DFT results

## AgGa5Se4S4 (P-42m)
r2SCAN+rVV10 results
largest acousto-optic figure of merit for longitudinal sound: 30.37 10⁻¹⁵ s³/kg
largest Brillouin figure n⁷p²/ρv: 898 10⁻⁹ m² s/kg
change of the mean refractive index with pressure: 19.84 10⁻³ per GPa
largest stress-optic coefficient: 39.17 per TPa

## RbCu2TaSe4 (Ama2)
r2SCAN+rVV10 results
largest acousto-optic figure of merit for longitudinal sound: 204.10 10⁻¹⁵ s³/kg
largest Brillouin figure n⁷p²/ρv: 1353.2 10⁻⁹ m² s/kg
change of the mean refractive index with pressure: 55.93 10⁻³ per GPa

## CsAlF4 (P-62m)
r2SCAN+rVV10 results
largest acousto-optic figure of merit for longitudinal sound: 2.18 10⁻¹⁵ s³/kg
largest Brillouin figure n⁷p²/ρv: 47.9 10⁻⁹ m² s/kg
change of the mean refractive index with pressure: 8.82 10⁻³ per GPa
largest stress-optic coefficient: 0.5 per TPa

## Ruddlesden-Popper Sr2TiO4
r2SCAN+rVV10 results
largest acousto-optic figure of merit for longitudinal sound: 0.80 10⁻¹⁵ s³/kg
largest Brillouin figure n⁷p²/ρv: 51.5 10⁻⁹ m² s/kg
change of the mean refractive index with pressure: 0.72 10⁻³ per GPa
largest stress-optic coefficient: 3.97 per TPa

## Li2SnSe3 (Cc)
r2SCAN+rVV10 results
largest acousto-optic figure of merit for longitudinal sound: 39.80 10⁻¹⁵ s³/kg
largest Brillouin figure n⁷p²/ρv: 474 10⁻⁹ m² s/kg
change of the mean refractive index with pressure: 22.93 10⁻³ per GPa
largest stress-optic coefficient: 23.6 per TPa

## Ca3WO6 (P21/c)
r2SCAN+rVV10 results
largest acousto-optic figure of merit for longitudinal sound: 0.70 10⁻¹⁵ s³/kg
largest Brillouin figure n⁷p²/ρv: 64.0 10⁻⁹ m² s/kg
change of the mean refractive index with pressure: 1.95 10⁻³ per GPa
largest stress-optic coefficient: 4.07 per TPa

## Sr3LaNb3O12 (R3)
r2SCAN+rVV10 results
largest acousto-optic figure of merit for longitudinal sound: 1.58 10⁻¹⁵ s³/kg
largest Brillouin figure n⁷p²/ρv: 106 10⁻⁹ m² s/kg
change of the mean refractive index with pressure: 2.89 10⁻³ per GPa
largest stress-optic coefficient: 4.28 per TPa

## CaGa2Ge2O8 (P-1)
r2SCAN+rVV10 results
largest acousto-optic figure of merit for longitudinal sound: 3.29 10⁻¹⁵ s³/kg
largest Brillouin figure n⁷p²/ρv: 92.7 10⁻⁹ m² s/kg
change of the mean refractive index with pressure: 5.41 10⁻³ per GPa
largest stress-optic coefficient: 11.82 per TPa

## LaBO3 (Pnma)
r2SCAN+rVV10 results
largest acousto-optic figure of merit for longitudinal sound: 1.79 10⁻¹⁵ s³/kg
largest Brillouin figure n⁷p²/ρv: 85.0 10⁻⁹ m² s/kg
change of the mean refractive index with pressure: 3.09 10⁻³ per GPa
largest stress-optic coefficient: 5.76 per TPa

## Ga4SnSb2Se (I-42m)
r2SCAN+rVV10 results
largest acousto-optic figure of merit for longitudinal sound: 303.07 10⁻¹⁵ s³/kg
largest Brillouin figure n⁷p²/ρv: 18140.8 10⁻⁹ m² s/kg
change of the mean refractive index with pressure: -66.14 10⁻³ per GPa
largest stress-optic coefficient: 20.1 per TPa

## SrNb2O6 (C2/c)
r2SCAN+rVV10 results
largest acousto-optic figure of merit for longitudinal sound: 4.18 10⁻¹⁵ s³/kg
largest Brillouin figure n⁷p²/ρv: 353.3 10⁻⁹ m² s/kg
change of the mean refractive index with pressure: 4.90 10⁻³ per GPa
largest stress-optic coefficient: 10.9 per TPa

## AuPO4 (C2/c)
r2SCAN+rVV10 results
largest acousto-optic figure of merit for longitudinal sound: 34.36 10⁻¹⁵ s³/kg
largest Brillouin figure n⁷p²/ρv: 423 10⁻⁹ m² s/kg
change of the mean refractive index with pressure: 21.75 10⁻³ per GPa

## ScInTe3 (Cmc21)
r2SCAN+rVV10 results
largest acousto-optic figure of merit for longitudinal sound: 1281.2 10⁻¹⁵ s³/kg
largest Brillouin figure n⁷p²/ρv: 5705.9 10⁻⁹ m² s/kg
change of the mean refractive index with pressure: 90.99 10⁻³ per GPa
largest stress-optic coefficient: 107.56 per TPa

## AgMgGaSe3 (Cm)
r2SCAN+rVV10 results
largest acousto-optic figure of merit for longitudinal sound: 27.60 10⁻¹⁵ s³/kg
largest Brillouin figure n⁷p²/ρv: 108 10⁻⁹ m² s/kg
change of the mean refractive index with pressure: -3.37 10⁻³ per GPa
largest stress-optic coefficient: 52.51 per TPa

## pyrite-type MgTe2 (Pa-3)
r2SCAN+rVV10 results
largest acousto-optic figure of merit for longitudinal sound: 59.21 10⁻¹⁵ s³/kg
largest Brillouin figure n⁷p²/ρv: 840.3 10⁻⁹ m² s/kg
change of the mean refractive index with pressure: 28.04 10⁻³ per GPa
largest stress-optic coefficient: 26.1 per TPa

## Ca10(PO4)6Se (P-3)
r2SCAN results
largest acousto-optic figure of merit for longitudinal sound: 0.46 10⁻¹⁵ s³/kg
largest Brillouin figure n⁷p²/ρv: 38.6 10⁻⁹ m² s/kg
change of the mean refractive index with pressure: 3.12 10⁻³ per GPa
largest stress-optic coefficient: 1.87 per TPa

## Cu2MgSiTe4 (I-42m)
r2SCAN+rVV10 results
largest acousto-optic figure of merit for longitudinal sound: 45.00 10⁻¹⁵ s³/kg
largest Brillouin figure n⁷p²/ρv: 91.9 10⁻⁹ m² s/kg
change of the mean refractive index with pressure: -7.68 10⁻³ per GPa
largest stress-optic coefficient: 57.3 per TPa

## orthorhombic-I ZrO2 (Pbca)
r2SCAN+rVV10 results
largest acousto-optic figure of merit for longitudinal sound: 0.44 10⁻¹⁵ s³/kg
largest Brillouin figure n⁷p²/ρv: 39.2 10⁻⁹ m² s/kg
change of the mean refractive index with pressure: -0.13 10⁻³ per GPa
largest stress-optic coefficient: 4.38 per TPa

## Cd3Ta6O11 (P-3m1)
r2SCAN+rVV10 results
largest acousto-optic figure of merit for longitudinal sound: 586.13 10⁻¹⁵ s³/kg
largest Brillouin figure n⁷p²/ρv: 12381 10⁻⁹ m² s/kg
change of the mean refractive index with pressure: -24.46 10⁻³ per GPa
largest stress-optic coefficient: 29.75 per TPa

## ordered ZnSe0.8S0.2 (R3m)
r2SCAN+rVV10 results
largest acousto-optic figure of merit for longitudinal sound: 4.81 10⁻¹⁵ s³/kg
largest Brillouin figure n⁷p²/ρv: 30.4 10⁻⁹ m² s/kg
change of the mean refractive index with pressure: -2.00 10⁻³ per GPa
largest stress-optic coefficient: 21.3 per TPa

## CaZrTi2O7 (P-1)
r2SCAN+rVV10 results
largest acousto-optic figure of merit for longitudinal sound: 1.14 10⁻¹⁵ s³/kg
largest Brillouin figure n⁷p²/ρv: 113.4 10⁻⁹ m² s/kg
change of the mean refractive index with pressure: 0.97 10⁻³ per GPa
largest stress-optic coefficient: 6.50 per TPa

## SrTe3O8 (P42/m)
r2SCAN+rVV10 results
largest acousto-optic figure of merit for longitudinal sound: 8.60 10⁻¹⁵ s³/kg
largest Brillouin figure n⁷p²/ρv: 97.6 10⁻⁹ m² s/kg
change of the mean refractive index with pressure: 2.20 10⁻³ per GPa

## ordered InAs0.25P0.75 (P-43m)
r2SCAN+rVV10 results
largest acousto-optic figure of merit for longitudinal sound: 64.62 10⁻¹⁵ s³/kg
largest Brillouin figure n⁷p²/ρv: 1647 10⁻⁹ m² s/kg
change of the mean refractive index with pressure: -27.93 10⁻³ per GPa
largest stress-optic coefficient: 22.68 per TPa

## K2In2Te3 (C2/m)
r2SCAN+rVV10 results
largest acousto-optic figure of merit for longitudinal sound: 28.80 10⁻¹⁵ s³/kg
largest Brillouin figure n⁷p²/ρv: 699.6 10⁻⁹ m² s/kg
change of the mean refractive index with pressure: 24.94 10⁻³ per GPa
largest stress-optic coefficient: 32.72 per TPa

## Ca2Ge (Fm-3m)
r2SCAN+rVV10 results
largest acousto-optic figure of merit for longitudinal sound: 27.37 10⁻¹⁵ s³/kg
largest Brillouin figure n⁷p²/ρv: 506 10⁻⁹ m² s/kg
change of the mean refractive index with pressure: 2.80 10⁻³ per GPa
largest stress-optic coefficient: 35.18 per TPa

## Ba3Te2O9 (P63/mmc)
r2SCAN+rVV10 results
largest acousto-optic figure of merit for longitudinal sound: 2.34 10⁻¹⁵ s³/kg
largest Brillouin figure n⁷p²/ρv: 89.5 10⁻⁹ m² s/kg
change of the mean refractive index with pressure: 5.45 10⁻³ per GPa
largest stress-optic coefficient: 3.70 per TPa

## AgMgGaTe3 (Cm)
r2SCAN+rVV10 results
largest acousto-optic figure of merit for longitudinal sound: 85.83 10⁻¹⁵ s³/kg
largest Brillouin figure n⁷p²/ρv: 214 10⁻⁹ m² s/kg
change of the mean refractive index with pressure: -8.11 10⁻³ per GPa
largest stress-optic coefficient: 50.21 per TPa

## InGeO3 (P-31m)
r2SCAN+rVV10 results
largest acousto-optic figure of merit for longitudinal sound: 17.30 10⁻¹⁵ s³/kg
largest Brillouin figure n⁷p²/ρv: 284.6 10⁻⁹ m² s/kg
change of the mean refractive index with pressure: -5.63 10⁻³ per GPa
largest stress-optic coefficient: 16.12 per TPa

## Sn4GeTe4Se (R3m)
r2SCAN+rVV10 results
largest acousto-optic figure of merit for longitudinal sound: 46465.5 10⁻¹⁵ s³/kg
largest Brillouin figure n⁷p²/ρv: 1.99834e+06 10⁻⁹ m² s/kg
change of the mean refractive index with pressure: 592.00 10⁻³ per GPa

## Zn3Se2S (Cc)
r2SCAN+rVV10 results
largest acousto-optic figure of merit for longitudinal sound: 4.20 10⁻¹⁵ s³/kg
largest Brillouin figure n⁷p²/ρv: 40.7 10⁻⁹ m² s/kg
change of the mean refractive index with pressure: -1.45 10⁻³ per GPa
largest stress-optic coefficient: 21.14 per TPa

## Zn3BeSe4 (P-43m)
r2SCAN+rVV10 results
largest acousto-optic figure of merit for longitudinal sound: 3.51 10⁻¹⁵ s³/kg
largest Brillouin figure n⁷p²/ρv: 60.6 10⁻⁹ m² s/kg
change of the mean refractive index with pressure: -0.39 10⁻³ per GPa
largest stress-optic coefficient: 18.2 per TPa

## Bi3TiNbO9 (P21)
r2SCAN+rVV10 results
largest acousto-optic figure of merit for longitudinal sound: 7.43 10⁻¹⁵ s³/kg
largest Brillouin figure n⁷p²/ρv: 365 10⁻⁹ m² s/kg
change of the mean refractive index with pressure: 8.24 10⁻³ per GPa
largest stress-optic coefficient: 8.64 per TPa